Relaxed structures from a DFT study of the reaction SiH2Cl2* → SiH2Cl* + Cl* on Ni/Si-terminated NiSi(111) precovered with 1.9 Me-amd per nm²

They can include metastable forms and reference structures, such as a clean host or a free molecule. Learned potentials proposed many of the starting structures, and made any amorphous part.

A slab (C12H27N6Ni56Si64), relaxed in rev-vdW-DF2 with the first 68 atoms held:
165
Lattice="12.7812 0 0 -2.3901 12.0786 0 0 0 25" pbc="T T F"
Si 12.391 1.375 6
Si 5.402 4.395 6
Si 11.195 7.415 6
Si 4.207 10.434 6
Ni 7.761 0.351 6.214
Ni 0.773 3.371 6.214
Ni 6.566 6.391 6.214
Ni -0.422 9.41 6.214
Si 2.795 2.331 6.349
Si 8.588 5.351 6.349
Si 1.6 8.37 6.349
Si 7.393 11.39 6.349
Si 8.068 2.721 6.425
Si 1.08 5.741 6.425
Si 6.873 8.76 6.425
Si -0.115 11.78 6.425
Ni 10.09 1.681 6.56
Ni 3.102 4.701 6.56
Ni 8.895 7.721 6.56
Ni 1.907 10.74 6.56
Si 5.46 0.657 6.774
Si 11.253 3.677 6.774
Si 4.265 6.697 6.774
Si 10.058 9.716 6.774
Ni 4.741 2.824 7.511
Ni 10.534 5.844 7.511
Ni 3.546 8.863 7.511
Ni 9.339 11.883 7.511
Ni 1.213 1.257 7.78
Ni 7.007 4.277 7.78
Ni 0.018 7.296 7.78
Ni 5.811 10.316 7.78
Si 7.483 0.404 8.517
Si 0.494 3.424 8.517
Si 6.288 6.443 8.517
Si -0.701 9.463 8.517
Ni 8.646 2.4 8.731
Ni 1.658 5.42 8.731
Ni 7.451 8.439 8.731
Ni 0.463 11.459 8.731
Si 10.668 1.36 8.866
Si 3.16 1.75 8.942
Si 3.68 4.379 8.866
Si 8.953 4.77 8.942
Si 9.473 7.399 8.866
Si 1.965 7.789 8.942
Si 2.485 10.419 8.866
Si 7.758 10.809 8.942
Ni 5.182 0.71 9.077
Ni 10.975 3.73 9.077
Ni 3.987 6.749 9.077
Ni 9.78 9.769 9.077
Si 6.345 2.706 9.291
Si -0.643 5.725 9.291
Si 5.15 8.745 9.291
Si -1.838 11.765 9.291
Ni -0.167 1.853 10.028
Ni 5.627 4.873 10.028
Ni -1.362 7.892 10.028
Ni 4.432 10.912 10.028
Ni 9.087 0.286 10.296
Ni 2.099 3.305 10.296
Ni 7.892 6.325 10.296
Ni 0.903 9.345 10.296
Si 8.368 2.453 11.033
Si 1.38 5.472 11.033
Si 7.173 8.492 11.033
Si 0.185 11.512 11.033
Ni 3.741 1.452 11.241
Ni 8.335 10.477 11.205
Ni 9.499 4.465 11.263
Ni 2.541 7.494 11.29
Si 5.764 0.384 11.407
Si 11.496 3.388 11.411
Si 4.043 3.809 11.446
Si 4.574 6.422 11.399
Si 10.386 9.444 11.407
Si 2.862 9.852 11.396
Si 11.008 0.777 11.483
Ni 6.039 2.727 11.533
Si 9.854 6.804 11.468
Ni -0.909 5.737 11.59
Ni 4.894 8.778 11.582
Ni -2.126 11.802 11.58
Si 1.466 1.701 11.73
Si 0.235 7.774 11.767
Si 6.04 10.807 11.79
Si 7.216 4.748 11.892
Ni 0.642 3.879 12.581
Ni 6.511 6.952 12.62
Ni -0.466 9.983 12.602
Ni 7.593 0.911 12.733
Ni 2.91 5.338 12.81
Ni 8.783 8.392 12.802
Ni 1.78 11.408 12.771
Ni 9.918 2.327 12.883
Si 3.408 1.362 13.633
Si 9.266 4.446 13.65
Ni 3.355 9.402 13.568
Si 7.978 10.415 13.575
Ni 11.478 0.43 13.706
Ni 4.479 3.46 13.683
Ni 10.476 6.49 13.704
Si 2.17 7.386 13.666
Si 6.583 2.625 13.798
Ni 1.073 1.506 13.873
Si 4.841 5.868 13.909
Si 11.896 2.698 14.015
Si -0.121 5.574 14.005
Ni -0.079 7.819 13.973
Si 5.316 8.412 13.98
Si 10.719 8.875 13.974
Ni 5.632 10.664 13.97
Si -1.801 11.361 13.982
Si 3.569 11.646 14.115
Si 2.243 3.593 14.211
Ni 6.909 4.861 14.191
Si 8.25 6.727 14.246
Si 1.231 9.754 14.24
Si 9.3 0.482 14.289
N 11.953 3.498 15.59
C 0.186 4.586 15.712
N 1.554 4.042 15.761
H 8.935 8.961 15.87
N 3.068 11.87 15.902
N 8.001 7.096 16.01
N 1.183 10.419 15.966
H 7.328 0.692 16.161
N 6.724 5.181 16.159
H 10.305 2.461 16.337
H 5.335 3.634 16.255
H -0.282 8.969 16.302
H 10.126 4.23 16.437
C 10.855 3.396 16.533
C 1.985 11.358 16.512
C 8.544 8.292 16.647
C 6.384 0.591 16.715
H 2.902 2.845 16.827
H -1.061 6 16.794
C 7.268 6.221 16.75
C 0.113 9.863 16.808
H 5.991 1.6 16.908
C 5.85 4.317 16.944
C -0.075 5.52 16.89
H 0.689 6.312 16.88
H -0.726 10.572 16.926
C 1.944 3.363 16.991
H 7.764 8.846 17.192
H 1.195 2.603 17.291
H 9.377 8.055 17.334
H 5.074 4.888 17.483
H 11.216 3.364 17.574
H 6.614 0.092 17.669
H 6.419 3.714 17.675
H 2.082 4.072 17.826
H 0.49 9.561 17.796
H -0.03 5.003 17.863
C 1.633 11.86 17.891
H 0.544 11.93 18.004
H 4.445 0.773 18.073
C 7.098 6.495 18.222
H 6.293 7.232 18.383
H 8.016 6.91 18.655
H 2.006 11.181 18.677
H 6.837 5.585 18.771
